Crystal	System	Method	Remark	Result
bare TiO2(110) in the rutile structure	ordered monolayer of the carboxylic acid C13H23F3O2 (R-COOH → RCOO* + H*, R = 12,12,12-trifluorododecyl, H* on a surface anion)	r2SCAN+rVV10 on rev-vdW-DF2 geometries	not checked against measurements; sensitive to the slab's thickness; a small difference, which magnifies errors	reaction energy per added molecule (on going from 2.61 to 3.49 per nm², negative if favourable) -2.3 eV
bare tetragonal SrTiO3(001), TiO2-ended	ordered monolayer of the thiol C8H18S (R-SH → RS* + H*, R = octyl, H* on a surface anion)	r2SCAN+rVV10 on rev-vdW-DF2 geometries	not checked against measurements; a small difference, which magnifies errors; at one density or more, protons moved, so the layer isn't quite the equation's product	reaction energy per added molecule (on going from 3.30 to 4.95 per nm², negative if favourable) -1.8 eV